Calculated properties

[DFT (r2SCAN)] Y3W2SbO12 [#7]: energy of formation = -2.92 eV/atom
[DFT (r2SCAN)] SrPtO3 [#185]: energy of formation = -1.71 eV/atom
[DFT (r2SCAN)] Ta17Sb3Se4 [#35]: energy of formation = -0.23 eV/atom
[DFT (r2SCAN)] LuSe [R3m]: energy of formation = -1.78 eV/atom
[DFT (r2SCAN)] Ti9N7 [P-1]: energy of formation = -1.78 eV/atom
[r2SCAN0] Ba7Ca8ZnO16 [#31]: energy of formation = -2.82 eV/atom
[DFT (r2SCAN)] MgNiIr [#74]: energy of formation = -0.27 eV/atom
[DFT (r2SCAN)] HgIr2Se4 [P2/m]: energy of formation = -0.27 eV/atom